Computed values

AlNbO4 (Cmmm)
functional: PBEsol
electron band mass: 0.84 m_e

NaLi<sub>2</sub>Sb (R3m, No. 160)
functional: LDA
electron band mass: 0.14 m_e

CsKSe (P4<sub>2</sub>/mmc, No. 131)
functional: PBEsol
electron band mass: 0.33 m_e

AgCuAl<sub>2</sub>O<sub>4</sub> (P-6m2, No. 187)
functional: r²SCAN+rVV10
electron band mass: 0.79 m_e

InGaS<sub>2</sub> (P2<sub>1</sub>/m, No. 11)
functional: r2SCAN
electron band mass: 0.40 m_e

MgSbS<sub>2</sub>I (C2/m, No. 12)
functional: r2SCAN
remark: doubtful
electron band mass: 0.42 m_e

W<sub>3</sub>Te<sub>4</sub>S<sub>2</sub> (P1, No. 1)
functional: r²SCAN+rVV10
remark: doubtful
electron band mass: 0.74 m_e

Cd2Zn2S3Se (Pm)
functional: r2SCAN
electron band mass: 0.16 m_e

Ba<sub>4</sub>TeSe<sub>3</sub> (R-3m, No. 166)
functional: TASK
electron band mass: 0.43 m_e

Cs2KRbTe2 (P-4m2)
functional: PBEsol+D3(BJ)
electron band mass: 0.31 m_e

CsKAu<sub>2</sub>F<sub>8</sub> (Imm2, No. 44)
functional: PBEsol
remark: doubtful
electron band mass: 2.48 m_e

Sr<sub>3</sub>SbBr<sub>3</sub> (Pm-3m, No. 221)
functional: r2SCAN
electron band mass: 0.40 m_e